Computed values

crystal, symmetry, case, functional, remark, result
4H-silicon carbide, -, "molybdenum dopant on a silicon site, 4H, Si(k) site, charge state +1, 1 unpaired electron, free-carrier scattering neglected, defect concentration 1×10²⁰ cm⁻³", r2SCAN + T-matrix and Boltzmann transport, "this method missed its lab check on dopants that give free carriers; the defect's scattering is probably a little low; leaves out scattering by the defect's spin or reorientation; rough, as its electronic state depends on the k-points", phonon thermal conductivity normal to the c-axis at 300 K 167 W/m-K; lattice thermal conductivity along the c axis at 300 K 146 W/m-K
monoclinic hafnia, "P21/c, no. 14", "manganese dopant on a hafnium site, 1 × 10^20 defects per cm^3, each with charge -2 and 5 unpaired electrons, no scattering by free carriers, mean over crystal directions", r2SCAN + T-matrix and Boltzmann transport, this method missed its lab check on dopants that give free carriers; leaves out scattering by the defect's spin or reorientation; the host's anharmonic force constants fit less well than usual, lattice thermal conductivity at 300 K with defect scattering from the mass difference only 12.4 W/m-K
tetragonal rutile tin dioxide, -, "arsenic dopant on an oxygen site, charge state +3, off-site As (interstitial–vacancy-like), free-carrier scattering neglected, directionally averaged", PBEsol (partly with r2SCAN force constants) + T-matrix and Boltzmann transport, the same calculation in r2SCAN missed its lab check on dopants that give free carriers; the defect's scattering is probably a little low, κ_L at 300 K with 1 × 10¹⁷ defects/cm³ 38.3 W/m-K; 300 K lattice thermal conductivity at a defect density of 1E18 cm-3 37.6 W/m-K; phonon thermal conductivity at 300 K and a defect density of 1 × 10¹⁹ cm⁻³ 32.5 W/m-K; phonon thermal conductivity at 300 K and a defect density of 1 × 10²⁰ cm⁻³ 17.4 W/m-K; lattice thermal conductivity (LTC) with 1 × 10^21 defects/cm^3 at T = 300 K 6.10 W/m-K
β-Si3N4, P63/m, "P on Si's site, charge -3, P relaxed off the site, like an interstitial beside a vacancy, no free-carrier scattering, 1e20 defects/cm³, averaged over directions", PBEsol (partly with r2SCAN force constants) + T-matrix and Boltzmann transport, the same calculation in r2SCAN missed its lab check on dopants that give free carriers; the defect's scattering is probably a little low; may not be converged in the phonon mesh; this method makes the pure crystal's conductivity far too high, κ_lat at 300 K with the defect modeled as a pure force-constant perturbation 68.4 W/m-K
wurtzite InN, P63mc, "Zr on In's site, charge +1, no free-carrier scattering, 1e20 defects/cm³, averaged over directions", PBEsol (partly with r2SCAN force constants) + T-matrix and Boltzmann transport, the same calculation in r2SCAN missed its lab check on dopants that give free carriers; the defect's scattering is probably a little low; the host's gap nearly or wholly closes in this functional, κ_lat at 300 K with the defect modeled as a pure force-constant perturbation 87.9 W/m-K
zinc-blende GaAs, F-43m, "interstitial B, charge -1, no free-carrier scattering", HSE06 (partly with r2SCAN force constants) + T-matrix and Boltzmann transport, "the same calculation in r2SCAN missed its lab check on dopants that give free carriers; the defect's scattering is probably a little low; from a small supercell, whose images affect the defect strongly", κ_L at 300 K with 1 × 10¹⁷ defects/cm³ 46.0 W/m-K; 300 K lattice thermal conductivity at a defect density of 1E18 cm-3 44.5 W/m-K; phonon thermal conductivity at 300 K and a defect density of 1 × 10¹⁹ cm⁻³ 35.0 W/m-K; phonon thermal conductivity at 300 K and a defect density of 1 × 10²⁰ cm⁻³ 16.6 W/m-K; lattice thermal conductivity (LTC) with 1 × 10^21 defects/cm^3 at T = 300 K 6.02 W/m-K
alpha-aluminum oxide, -, "tantalum dopant on an aluminum site, charge state 0, 2 unpaired spins, isotropic average", PBEsol (partly with r2SCAN force constants) + T-matrix and Boltzmann transport, the same calculation in r2SCAN missed its lab check; leaves out scattering by the defect's spin or reorientation; may not be converged in the phonon mesh; sensitive to a small gap between the defect's levels, κ_L at 300 K with 1 × 10¹⁷ defects/cm³ 36.4 W/m-K; 300 K lattice thermal conductivity at a defect density of 1E18 cm-3 36.0 W/m-K; phonon thermal conductivity at 300 K and a defect density of 1 × 10¹⁹ cm⁻³ 33.1 W/m-K; phonon thermal conductivity at 300 K and a defect density of 1 × 10²⁰ cm⁻³ 22.9 W/m-K; lattice thermal conductivity (LTC) with 1 × 10^21 defects/cm^3 at T = 300 K 9.43 W/m-K
bixbyite indium(III) oxide, "Ia-3, no. 206", "zinc dopant on an indium site, In site of C2 symmetry, q = +3, 2 unpaired e⁻, no free-carrier scattering", r2SCAN + T-matrix and Boltzmann transport, "this method missed its lab check on dopants that give free carriers; the defect's scattering is probably a little low; leaves out scattering by the defect's spin or reorientation; rough, as it's largely extrapolated to long waves; rough, as an atom is too loosely held to be harmonic; sensitive to a small gap between the defect's levels", lattice thermal conductivity (LTC) with 1 × 10^21 defects/cm^3 at T = 300 K 3.45 W/m-K
3C-gallium phosphide, -, "carbon in an interstitial position, charge state +1, 1 unpaired electron, free-carrier scattering neglected", r2SCAN + T-matrix and Boltzmann transport, this method missed its lab check on dopants that give free carriers; the defect's scattering is probably a little low; leaves out scattering by the defect's spin or reorientation, κ_L at 300 K with 1 × 10¹⁷ defects/cm³ 103 W/m-K; 300 K lattice thermal conductivity at a defect density of 1E18 cm-3 97.5 W/m-K; phonon thermal conductivity at 300 K and a defect density of 1 × 10¹⁹ cm⁻³ 71.8 W/m-K; phonon thermal conductivity at 300 K and a defect density of 1 × 10²⁰ cm⁻³ 36.2 W/m-K; lattice thermal conductivity (LTC) with 1 × 10^21 defects/cm^3 at T = 300 K 15.5 W/m-K
wurtzite beryllium oxide, -, "nitrogen in an interstitial position, defects of charge -1, no scattering by free electrons or holes, mean over crystal directions", PBEsol (partly with r2SCAN force constants) + T-matrix and Boltzmann transport, the same calculation in r2SCAN missed its lab check on dopants that give free carriers; the defect's scattering is probably a little low, κ_L at 300 K with 1 × 10¹⁷ defects/cm³ 370 W/m-K; 300 K lattice thermal conductivity at a defect density of 1E18 cm-3 364 W/m-K; phonon thermal conductivity at 300 K and a defect density of 1 × 10¹⁹ cm⁻³ 317 W/m-K; phonon thermal conductivity at 300 K and a defect density of 1 × 10²⁰ cm⁻³ 164 W/m-K; lattice thermal conductivity (LTC) with 1 × 10^21 defects/cm^3 at T = 300 K 51.5 W/m-K
C, Fd-3m, "Be on C's site, charge +1, 3 unpaired electrons, no free-carrier scattering", PBEsol (partly with r2SCAN force constants) + T-matrix and Boltzmann transport, "the same calculation in r2SCAN missed its lab check on dopants that give free carriers; leaves out scattering by the defect's spin or reorientation; from a small supercell, whose images affect the defect strongly", κ_L at 300 K with 1 × 10¹⁷ defects/cm³ 2310 W/m-K; 300 K lattice thermal conductivity at a defect density of 1E18 cm-3 2230 W/m-K; phonon thermal conductivity at 300 K and a defect density of 1 × 10¹⁹ cm⁻³ 1770 W/m-K; phonon thermal conductivity at 300 K and a defect density of 1 × 10²⁰ cm⁻³ 880 W/m-K; lattice thermal conductivity (LTC) with 1 × 10^21 defects/cm^3 at T = 300 K 337 W/m-K
wurtzite zinc oxide, -, "nitrogen dopant on an oxygen site, uncharged, spin moment 1 μ_B per defect, 1e20 defects per cm³", HSE06 (partly with r2SCAN force constants) + T-matrix and Boltzmann transport, the same calculation in r2SCAN missed its lab check; leaves out scattering by the defect's spin or reorientation; the change in the bonds probably reaches beyond the atoms calculated, phonon thermal conductivity normal to the c-axis at 300 K 36.0 W/m-K; lattice thermal conductivity along the c axis at 300 K 38.4 W/m-K
AlSb, F-43m, "Mo on Al's site, charge +1, 2 unpaired electrons, no free-carrier scattering, 1e20 defects/cm³", r2SCAN + T-matrix and Boltzmann transport, this method missed its lab check on dopants that give free carriers; leaves out scattering by the defect's spin or reorientation, lattice thermal conductivity at 300 K with defect scattering from the mass difference only 39.9 W/m-K
monoclinic zirconium dioxide, -, "carbon dopant on an oxygen site, O_3c site, defect charge -2, N_def = 1×10²⁰ cm⁻³, scattering by carriers omitted, directional average", r2SCAN + T-matrix and Boltzmann transport, this method missed its lab check on dopants that give free carriers; the host's anharmonic force constants fit less well than usual, lattice thermal conductivity at 300 K with defect scattering from the mass difference only 10.8 W/m-K
ZnInGaO4, R3m, "interstitial As, ordered model, charge +3, no free-carrier scattering, averaged over directions", PBEsol (partly with r2SCAN force constants) + T-matrix and Boltzmann transport, "the same calculation in r2SCAN missed its lab check on dopants that give free carriers; the defect's scattering is probably a little low; rough, as it's largely extrapolated to long waves; the real, disordered material conducts heat much less well; rough, as an atom is too loosely held to be harmonic", lattice thermal conductivity (LTC) with 1 × 10^21 defects/cm^3 at T = 300 K 4.52 W/m-K
MgO, Fm-3m, "interstitial C, charge +4, no free-carrier scattering, 1e20 defects/cm³", PBEsol (partly with r2SCAN force constants) + T-matrix and Boltzmann transport, the same calculation in r2SCAN missed its lab check on dopants that give free carriers; the defect's scattering is probably a little low, lattice contribution to thermal conductivity at 300 K including boundary scattering with L_b = 20 nm 13.2 W/m-K; lattice contribution to thermal conductivity at 300 K including boundary scattering with L_b = 100 nm 18.9 W/m-K; lattice contribution to thermal conductivity at 300 K including boundary scattering with L_b = 1000 nm 24.9 W/m-K